Computed values

| Formula | System | Theory | Remark | Result |
|---|---|---|---|---|
| regular Si-Si bond with an added O atom near the SiO$_{2}$/Si(001) interface | 0.2 Å into the amorphous SiO2 from interface 2 | DFT-HSE06 | one site in one model | total spin magnetization in charge state -2 0.00 Bohr magnetons; closest-neighbor bond length of the O atom, to Si, charge state -2 1.582 Å; IAO partial charge on O (charge state -2) -0.96 e |
| V_O near the a-La$_{2}$O$_{3}$/a-SiO$_{2}$ interface | 0.8 Å into the amorphous La2O3 from interface 2, at a site bonded to 3 La + 1 Si | DFT-HSE06 | one site in one model | total spin magnetization in charge state +2 0.00 Bohr magnetons; shortest distance between neighbouring atoms across the vacancy, Si-La, charge state +2 3.71 Å |
| V_N–2H complex near the Al$_{2}$O$_{3}$/Al$_{0.25}$Ga$_{0.75}$N(0001) interface | 1.5 Å into the Al0.25Ga0.75N from interface 1, the Ga face, (0001), of Al0.25Ga0.75N against Al2O3 | DFT-HSE06 | one site in one model; the passivant doesn't stay bonded at the defect; the defect moves or rebonds away from this site; its depth differs with its charge | total spin magnetization in charge state +5 0.00 Bohr magnetons |
| an N vacancy with added 2 F near the interface of Si2N2O on Si(001) | 0.2 Å into the Si from interface 1 | DFT-HSE06 | one site in one model | total spin magnetization in charge state 0 1 Bohr magnetons; peak single-atom spin from Hirshfeld population analysis, on Si, in the 0 charge state 0.20 Bohr magnetons |
| Al_Si defect near the polar-face SiO$_{2}$/4H-SiC interface | 1.3 Å into the amorphous SiO2 from interface 2, the C face, (000-1), of 4H-SiC against SiO2, at a site bonded to 1 C + 3 O | DFT-HSE06 | one site in one model | total spin magnetization in charge state 0 1 Bohr magnetons; closest-neighbor bond length of the Al atom, to O, charge state 0 1.661 Å; IAO partial charge on Al (charge state 0) 1.33 e; peak single-atom spin from Hirshfeld population analysis, on C, in the 0 charge state 0.46 Bohr magnetons |
| Al-on-Zr substitutional defect near the amorphous ZrO$_{2}$/amorphous Al$_{2}$O$_{3}$ heterointerface | 1.3 Å into the amorphous ZrO2 from interface 1, at a site bonded to 7 O | DFT-HSE06 | one site in one model | total spin magnetization in charge state +2 1 Bohr magnetons; closest-neighbor bond length of the Al atom, to O, charge state +2 1.740 Å; IAO partial charge on Al (charge state +2) 1.31 e; peak single-atom spin from Hirshfeld population analysis, on O, in the +2 charge state 0.48 Bohr magnetons |
| a P vacancy near the interface of Al2O3 on In-terminated InP(001) | 2.0 Å into the InP from interface 1, the upper cation-terminated (001) face of InP against Al2O3, at a site bonded to 4 In | DFT-HSE06 | one site in one model | total spin magnetization in charge state +2 1 Bohr magnetons; shortest distance between In atoms on opposite sides of the vacancy, charge state +2 4.37 Å; peak single-atom spin from Hirshfeld population analysis, on In, in the +2 charge state 0.45 Bohr magnetons |
| interstitial O in the Al$_{2}$O$_{3}$/Si(001) interface region | 0.5 Å into the amorphous Al2O3 from interface 2, the lower (001) face of Si against Al2O3, bonded to 2 Si at charge 0, bonded to 3 Al at charge -2 | DFT-HSE06 | one site in one model | total spin magnetization in charge state 0 0.00 Bohr magnetons; closest-neighbor bond length of the O atom, to Si, charge state 0 1.613 Å; IAO partial charge on O (charge state 0) -0.87 e |